the reaction cyclo[CCCHCHCHCH]* → cyclo[CCCCHCHCH]* + H* on Mo(321) was studied in harmonic transition-state theory on r2SCAN+rVV10//rev-vdW-DF2 (remark: the same calculation in rev-vdW-DF2 missed its lab check on barriers), where its log10 of the forward rate constant in s⁻¹ (200 °C) equals 5.3, its log10 of the forward rate constant in s⁻¹ (300 °C) equals 6.6, its log10 of the forward rate constant in s⁻¹ (400 °C) equals 7.6 and its log10 of the backward rate constant in s⁻¹ (300 °C, per site at unit coverages) equals 4.0.

Within DFT-HSE06, the O_C–Hᵢ pair in 4H-silicon carbide (most stable geometry for each charge state) (remark: not checked against measurements) is found to have a relaxation volume (charge -1, Fermi level at the valence band top) of 4.8 Å³, a relaxation volume (charge -1, Fermi level at the conduction band bottom) of 4.5 Å³, a slope of the formation energy with tensile biaxial strain in the (001) plane (charge -1, Fermi level at the valence band top) of 43 meV/%, a slope of the formation energy with tensile strain under uniaxial stress along [100] (charge -1, Fermi level at the valence band top, minimum over orientations) of -28 meV/% and a slope of the formation energy with tensile strain under uniaxial stress along [100] (charge -1, Fermi level at the valence band top, maximum over orientations) of 104 meV/%.